## an O vacancy in amorphous InGaZnO4 (cooled at 270 K/ps), 168-atom sample no. 6
HSE06 results
remark: a learned potential made the glass; not checked against measurements; the RPA puts such levels lower in energy
EC − ε(+2/0) with each charge state at its lowest-energy site: -0.18 eV